First-principles data

Within HSE06 hybrid DFT, a Va<sub>Se</sub> center in ordered MgTe<sub>0.5</sub>Se<sub>0.5</sub> (Cm, #8) (site 2a at 0.93 0 0.29) is found to have a (2+/0) thermodynamic transition level above the valence band edge of 1.52 eV, a (2+/0) thermodynamic transition level below the conduction band edge of 1.50 eV, an acceptor ionization energy (0/1-) of 2.80 eV and a (0/1-) thermodynamic transition level below the conduction band edge of 0.22 eV.
Within HSE06 hybrid DFT, an In<sub>Cd</sub> center in ordered Cd<sub>0.5</sub>Zn<sub>0.5</sub>Te (R3m, #160) is found to have a (1+/0) thermodynamic transition level above the valence band edge of 1.67 eV and a donor ionization energy (1+/0) of 0.01 eV.
A F<sub>S</sub> center in Ag<sub>2</sub>GeMgS<sub>4</sub> (I-4, #82) was studied in r²SCAN with HSE06 band edges (remark: further charges may be stable), where its (1+/1-) thermodynamic transition level above the valence band edge equals 1.56 eV and its (1+/1-) thermodynamic transition level below the conduction band edge equals 0.86 eV.
Within HSE06 hybrid DFT, a S<sub>P</sub> center in In<sub>2</sub>P<sub>2</sub>Sr (P6<sub>3</sub>/mmc, #194) (remark: further charges may be stable) is found to have a (1+/0) thermodynamic transition level above the valence band edge of 1.02 eV and a donor ionization energy (1+/0) of 0.00 eV.
A nearest-neighbor W<sub>In</sub>–Ge<sub>In</sub> pair in bixbyite In<sub>2</sub>O<sub>3</sub> was studied in PBE0, where its (4+/2+) thermodynamic transition level above the valence band edge equals 2.86 eV.
A Se<sub>O</sub> center in monoclinic O<sub>2</sub>Zr (P2<sub>1</sub>/c, #14) (site 4e at 0.43 0.17 0.66) was studied in DD-RSH-CAM (remark: further charges may be stable), where its (4+/2+) thermodynamic transition level above the valence band edge equals 2.42 eV, its (4+/2+) thermodynamic transition level below the conduction band edge equals 3.86 eV, its (2+/0) thermodynamic transition level above the valence band edge equals 3.02 eV, its (2+/0) thermodynamic transition level below the conduction band edge equals 3.25 eV, its (0/2-) thermodynamic transition level above the valence band edge equals 5.90 eV and its (0/2-) thermodynamic transition level below the conduction band edge equals 0.37 eV.
Within r²SCAN with HSE06 band edges, a S<sub>N</sub> center in NOSe<sub>2</sub>Tb<sub>3</sub> (C2/m, #12) (remark: 4f levels left out) is found to have a (1+/0) thermodynamic transition level above the valence band edge of 2.88 eV and a donor ionization energy (1+/0) of 0.06 eV.
N on S's site in Ag2B2SeS3 (C2) (site 2b at 0 0.3 0.5) was studied in r²SCAN with HSE06 band edges, where its acceptor ionization energy (0/1-) equals 0.07 eV and its (0/1-) thermodynamic transition level below the conduction band edge equals 2.67 eV.
Within DD-RSH-CAM, K on Ba's site in BaSi4O9 (P-6c2) (remark: further charges may be stable) is found to have a (1+/0) thermodynamic transition level above the valence band edge of 1.59 eV, a donor ionization energy (1+/0) of 6.91 eV, an acceptor ionization energy (0/1-) of 2.16 eV and a (0/1-) thermodynamic transition level below the conduction band edge of 6.34 eV.
A H<sub>i</sub> center in ordered AgInSe<sub>1.5</sub>S<sub>0.5</sub> (C2, #5) was studied in r²SCAN+rVV10 with HSE06 band edges, where its (1+/0) thermodynamic transition level above the valence band edge equals 1.15 eV and its donor ionization energy (1+/0) equals 0.01 eV.
A Se<sub>Ga</sub> center in As<sub>3</sub>Ga<sub>5</sub>Se<sub>3</sub> (Pmm2, #25) (site 2h at 0.5 0.17 0.5) was studied in HSE06 hybrid DFT (remark: further charges may be stable), where its (3+/1+) thermodynamic transition level above the valence band edge equals 0.11 eV, its (3+/1+) thermodynamic transition level below the conduction band edge equals 1.36 eV, its (1+/0) thermodynamic transition level above the valence band edge equals 0.55 eV, its donor ionization energy (1+/0) equals 0.92 eV, its acceptor ionization energy (0/1-) equals 0.61 eV and its (0/1-) thermodynamic transition level below the conduction band edge equals 0.86 eV.
A Va<sub>F</sub> center in niocalite Ca<sub>7</sub>FNbO<sub>17</sub>Si<sub>4</sub> was studied in HSE06 hybrid DFT, where its (1+/0) thermodynamic transition level above the valence band edge equals 4.60 eV and its donor ionization energy (1+/0) equals 0.99 eV.